Fe₂Al₃ (101) surface (I4/mmm, no. 139), terminated by a half layer of Al over Al and Fe by DFT-r2SCAN → direction-averaged surface stress (tensile positive) 1.8 N/m